First-principles data

| compound | space group | system | method | remark | result |
|---|---|---|---|---|---|
| molybdenum phosphide MoP | P-6m2 | freestanding (10-10) thin film (t = 1.12 nm), asymmetric slab of 8 atomic layers, P-terminated top surface, T = 300 K, transport along [1-210] | PBEsol on rescaled r²SCAN geometries | not checked against measurements | ballistic-limit G/W 8.12 G₀/nm; ballistic conductance normalised to cross-sectional area 0.565 ×10¹⁵ S/m²; per-area ballistic conductance ratio (G/A)/(G/A)_bulk 0.900; relative conductivity σ/σ_bulk (constant-τ approximation, same τ for both) 0.516 |
| cobalt silicide CoSi2 | Fm-3m | freestanding (100) thin film (t = 0.71 nm), 5 atomic layers thick, Si-terminated top and bottom, top side covered with 7.1 ordered Cl adatoms per nm², current in the [001] direction at 300 K | RPBE on rescaled r²SCAN geometries | not checked against measurements | ballistic-limit G/W 7.08 G₀/nm; ballistic conductance normalised to cross-sectional area 0.765 ×10¹⁵ S/m²; per-area ballistic conductance ratio (G/A)/(G/A)_bulk 0.971; relative conductivity σ/σ_bulk (constant-τ approximation, same τ for both) 0.718; ballistic conductance ratio G/G_clean (same crystallographic direction) 1.03 |
| nickel silicide NiSi | Pnma | freestanding (010) thin film (t = 0.67 nm), 4 layers of atoms, upper face decorated with ordered hydrogen adatoms (3.5 nm⁻²), J ∥ [100], T = 300 K | PBEsol on rescaled r²SCAN geometries | not checked against measurements | ballistic-limit G/W 4.32 G₀/nm; ballistic conductance normalised to cross-sectional area 0.502 ×10¹⁵ S/m²; per-area ballistic conductance ratio (G/A)/(G/A)_bulk 0.768; relative conductivity σ/σ_bulk (constant-τ approximation, same τ for both) 0.477; ballistic conductance ratio G/G_clean (same crystallographic direction) 0.729 |
| Co-Al compound CoAl | Pm-3m | freestanding (111) thin film (t = 1.87 nm), 23 atomic layers, Al-terminated on both sides, T = 300 K, transport along [1-21] | PBEsol | not checked against measurements | width-normalized ballistic conductance at ΔEF = -0.2 eV 11.6 G₀/nm; width-normalized ballistic conductance at ΔEF = -0.1 eV 11.4 G₀/nm; width-normalized ballistic conductance at ΔEF = +0.1 eV 11.4 G₀/nm; width-normalized ballistic conductance at ΔEF = +0.2 eV 10.8 G₀/nm |
| Ir | Fm-3m | freestanding (110) thin film (t = 1.36 nm), 10 monolayers, 300 K, transport along [001] | PBEsol + non-self-consistent spin-orbit coupling on rescaled r²SCAN geometries | not checked against measurements | ballistic-limit G/W 18.2 G₀/nm; ballistic conductance normalised to cross-sectional area 1.04 ×10¹⁵ S/m²; per-area ballistic conductance ratio (G/A)/(G/A)_bulk 0.533; relative conductivity σ/σ_bulk (constant-τ approximation, same τ for both) 0.238 |
| NiAl | Pm-3m | free-standing 0.72 nm thick (100) film, 5 atomic layers, both faces Al-terminated, 300 K, current along [010] | PBEsol on rescaled r²SCAN geometries | not checked against measurements; a slightly lower magnetic state may exist | ballistic-limit G/W 11.7 G₀/nm; ballistic conductance normalised to cross-sectional area 1.26 ×10¹⁵ S/m²; per-area ballistic conductance ratio (G/A)/(G/A)_bulk 1.27; relative conductivity σ/σ_bulk (constant-τ approximation, same τ for both) 1.14 |
| CuAl2 | I4/mcm | free-standing 1.84 nm thick (110) film, 17 atomic layers, both faces Al-terminated and cut 1.35 Å above the next Al layer, with 4.9 H atoms/nm² adsorbed in an ordered layer on the top face, 300 K, current along [1-1-1] | PBEsol on rescaled r²SCAN geometries | not checked against measurements | width-normalized ballistic conductance at ΔEF = -0.2 eV 16.9 G₀/nm; width-normalized ballistic conductance at ΔEF = -0.1 eV 16.4 G₀/nm; width-normalized ballistic conductance at ΔEF = +0.1 eV 16.1 G₀/nm; width-normalized ballistic conductance at ΔEF = +0.2 eV 15.3 G₀/nm |
| titanium nitride TiN | Fm-3m | freestanding (110) thin film (t = 0.75 nm), 5 monolayers, 300 K, transport along [001] | r2SCAN | not checked against measurements | width-normalized ballistic conductance at ΔEF = -0.2 eV 8.28 G₀/nm; width-normalized ballistic conductance at ΔEF = -0.1 eV 7.85 G₀/nm; width-normalized ballistic conductance at ΔEF = +0.1 eV 8.32 G₀/nm; width-normalized ballistic conductance at ΔEF = +0.2 eV 10.1 G₀/nm |
| nickel silicide NiSi2 | Fm-3m | freestanding (111) thin film (t = 0.62 nm), 6 atomic planes, both sides ending in Si 0.78 Å above the adjacent Ni plane as cut, ordered H overlayer adsorbed on the upper side at 8 atoms nm⁻², current in the [10-1] direction at 300 K | RPBE on rescaled r²SCAN geometries | not checked against measurements | ballistic-limit G/W 4.56 G₀/nm; ballistic conductance normalised to cross-sectional area 0.559 ×10¹⁵ S/m²; per-area ballistic conductance ratio (G/A)/(G/A)_bulk 0.939; relative conductivity σ/σ_bulk (constant-τ approximation, same τ for both) 0.729; percentage of ballistic conductance carried by majority-spin electrons 35 % |
| Ru | P63/mmc | freestanding (10-10) thin film (t = 0.7 nm), 6 atomic planes, Ru termination top and bottom with bulk-truncated d12 = 0.78 Å, ordered H adsorption on the top side, coverage 8.7 atoms/nm², 300 K, I ∥ [1-210] | PBEsol on rescaled r²SCAN geometries | not checked against measurements; functionals differ widely on its moments | width-normalized ballistic conductance at ΔEF = -0.2 eV 14.7 G₀/nm; width-normalized ballistic conductance at ΔEF = -0.1 eV 14.9 G₀/nm; width-normalized ballistic conductance at ΔEF = +0.1 eV 12.8 G₀/nm; width-normalized ballistic conductance at ΔEF = +0.2 eV 13.3 G₀/nm |
| molybdenum silicide MoSi2 | I4/mmm | freestanding (110) thin film (t = 1.13 nm), 5 layers of atoms, upper face decorated with ordered fluorine adatoms (5.6 nm⁻²), J ∥ [1-1-1], T = 300 K | RPBE on rescaled r²SCAN geometries | not checked against measurements | ballistic-limit G/W 4.14 G₀/nm; ballistic conductance normalised to cross-sectional area 0.281 ×10¹⁵ S/m²; per-area ballistic conductance ratio (G/A)/(G/A)_bulk 1.93; relative conductivity σ/σ_bulk (constant-τ approximation, same τ for both) 1.15; ballistic conductance ratio G/G_clean (same crystallographic direction) 0.862 |
| TiSi2 | Fddd | free-standing 0.43 nm thick (001) film, with a the shortest axis and c the longest, 2 atomic layers, 300 K, current along [100] | r2SCAN | not checked against measurements | ballistic-limit G/W 4.59 G₀/nm; ballistic conductance normalised to cross-sectional area 0.834 ×10¹⁵ S/m²; per-area ballistic conductance ratio (G/A)/(G/A)_bulk 1.25; relative conductivity σ/σ_bulk (constant-τ approximation, same τ for both) 0.920 |
| tungsten silicide WSi2 | I4/mmm | freestanding (101) thin film (t = 1.78 nm), slab of 18 atomic planes cleaved to leave Si 0.99 Å above the underlying W plane on each face, conduction along [010] at 300 K | RPBE on rescaled r²SCAN geometries | not checked against measurements | ballistic-limit G/W 8.90 G₀/nm; ballistic conductance normalised to cross-sectional area 0.383 ×10¹⁵ S/m²; per-area ballistic conductance ratio (G/A)/(G/A)_bulk 2.93; relative conductivity σ/σ_bulk (constant-τ approximation, same τ for both) 1.61 |
| Mo | Im-3m | free-standing 0.67 nm thick (110) film, 3 atomic layers, 300 K, current along [1-1-1] | PBEsol + non-self-consistent spin-orbit coupling on rescaled r²SCAN geometries | not checked against measurements | ballistic-limit G/W 13.8 G₀/nm; ballistic conductance normalised to cross-sectional area 1.61 ×10¹⁵ S/m²; per-area ballistic conductance ratio (G/A)/(G/A)_bulk 1.26; relative conductivity σ/σ_bulk (constant-τ approximation, same τ for both) 1.01 |
| Pt-Al compound PtAl | P213 | freestanding (100) thin film (t = 0.49 nm), thickness: 4 atomic layers, termination on both faces: Al/Pt cut 0.92 Å above the next Al/Pt layer, temperature: 300 K, current direction: more conductive in-plane <100> | PBEsol on rescaled r²SCAN geometries | not checked against measurements | width-normalized ballistic conductance at ΔEF = -0.2 eV 5.62 G₀/nm; width-normalized ballistic conductance at ΔEF = -0.1 eV 5.25 G₀/nm; width-normalized ballistic conductance at ΔEF = +0.1 eV 4.49 G₀/nm; width-normalized ballistic conductance at ΔEF = +0.2 eV 4.49 G₀/nm |
| Cu | Fm-3m | freestanding (100) thin film (t = 1.79 nm), 10 monolayers, 300 K, transport along [001] | PBEsol on rescaled r²SCAN geometries | not checked against measurements | width-normalized ballistic conductance at ΔEF = -0.2 eV 23.4 G₀/nm; width-normalized ballistic conductance at ΔEF = -0.1 eV 24.0 G₀/nm; width-normalized ballistic conductance at ΔEF = +0.1 eV 25.5 G₀/nm; width-normalized ballistic conductance at ΔEF = +0.2 eV 25.7 G₀/nm |
| Ir-Al compound IrAl | Pm-3m | freestanding (110) thin film (t = 2.96 nm), 14 monolayers, 300 K, transport along [001] | r2SCAN | not checked against measurements | ballistic-limit G/W 15.9 G₀/nm; ballistic conductance normalised to cross-sectional area 0.415 ×10¹⁵ S/m²; per-area ballistic conductance ratio (G/A)/(G/A)_bulk 1.29; relative conductivity σ/σ_bulk (constant-τ approximation, same τ for both) 1.05 |
| W | Im-3m | freestanding (111) thin film (t = 1.19 nm), 13 monolayers, 300 K, transport along [10-1] | RPBE on rescaled r²SCAN geometries | not checked against measurements | ballistic-limit G/W 7.37 G₀/nm; ballistic conductance normalised to cross-sectional area 0.476 ×10¹⁵ S/m²; per-area ballistic conductance ratio (G/A)/(G/A)_bulk 0.580; relative conductivity σ/σ_bulk (constant-τ approximation, same τ for both) 0.247 |
| Al-Sc compound Al3Sc | Pm-3m | freestanding (110) thin film (t = 1.88 nm), 13 atomic layers, Al-terminated on both sides, T = 300 K, transport along [001] | RPBE on rescaled r²SCAN geometries | not checked against measurements | width-normalized ballistic conductance at ΔEF = -0.2 eV 12.9 G₀/nm; width-normalized ballistic conductance at ΔEF = -0.1 eV 13.3 G₀/nm; width-normalized ballistic conductance at ΔEF = +0.1 eV 11.2 G₀/nm; width-normalized ballistic conductance at ΔEF = +0.2 eV 11.3 G₀/nm |
| iridium silicide IrSi | Pnma | freestanding (001) thin film (t = 0.63 nm), slab of 8 atomic planes cleaved to leave Si 0.89 Å above the underlying Ir plane on each face, conduction along [100] at 300 K | PBEsol on rescaled r²SCAN geometries | not checked against measurements | width-normalized ballistic conductance at ΔEF = -0.2 eV 3.60 G₀/nm; width-normalized ballistic conductance at ΔEF = -0.1 eV 2.36 G₀/nm; width-normalized ballistic conductance at ΔEF = +0.1 eV 1.82 G₀/nm; width-normalized ballistic conductance at ΔEF = +0.2 eV 1.61 G₀/nm |
| Pt | Fm-3m | freestanding (100) thin film (t = 1.18 nm), 6 monolayers, 300 K, transport along [001] | PBEsol | not checked against measurements | ballistic-limit G/W 24.0 G₀/nm; ballistic conductance normalised to cross-sectional area 1.58 ×10¹⁵ S/m²; per-area ballistic conductance ratio (G/A)/(G/A)_bulk 0.724; relative conductivity σ/σ_bulk (constant-τ approximation, same τ for both) 0.521 |
| Ru-Al compound RuAl | Pm-3m | freestanding (100) thin film (t = 1.04 nm), 7 atomic layers thick, Al-terminated top and bottom, top side covered with 5.6 ordered O adatoms per nm², current in the [011] direction at 300 K | RPBE on rescaled r²SCAN geometries | not checked against measurements | width-normalized ballistic conductance at ΔEF = -0.2 eV 11.6 G₀/nm; width-normalized ballistic conductance at ΔEF = -0.1 eV 10.5 G₀/nm; width-normalized ballistic conductance at ΔEF = +0.1 eV 8.41 G₀/nm; width-normalized ballistic conductance at ΔEF = +0.2 eV 7.63 G₀/nm |
| Rh-Al compound RhAl | Pm-3m | freestanding (111) thin film (t = 1.8 nm), 21 atomic layers, Al-terminated on both sides, T = 300 K, transport along [10-1] | PBEsol on rescaled r²SCAN geometries | not checked against measurements | width-normalized ballistic conductance at ΔEF = -0.2 eV 10.0 G₀/nm; width-normalized ballistic conductance at ΔEF = -0.1 eV 10.4 G₀/nm; width-normalized ballistic conductance at ΔEF = +0.1 eV 10.2 G₀/nm; width-normalized ballistic conductance at ΔEF = +0.2 eV 9.07 G₀/nm |
| Ni2Si | Pnma | free-standing 0.35 nm thick (001) film, 6 atomic layers, both faces Ni-terminated and cut 0.64 Å above the next Si layer, 300 K, current along [100] | r2SCAN | not checked against measurements | ballistic-limit G/W 3.15 G₀/nm; ballistic conductance normalised to cross-sectional area 0.697 ×10¹⁵ S/m²; per-area ballistic conductance ratio (G/A)/(G/A)_bulk 1.02; relative conductivity σ/σ_bulk (constant-τ approximation, same τ for both) 0.778 |